Compound; Case; Functional; Remark; Peak absorption cross section at the oxygen K edge (1st peak out of 3) [Mb]; Oxygen K-edge photoabsorption cross section at peak 2 of 3 [Mb]; O K-edge absorption cross section at the 3rd of 3 peaks [Mb]
low-density a-InGaZnO4 (ρ = 5.53 g/cm³); O atom (neighbours Ga at 1.82 Å (which has 4 O), Zn at 1.96 Å (4 O), In at 2.05 Å (5 O)), defect-free, quenched sample 2, 1 eV broadening, energy scale calibrated to ZnO's measured peak; r2SCAN with half a core hole; "not checked against measurements; a learned potential made the glass"; 1.06; 1.04; 0.46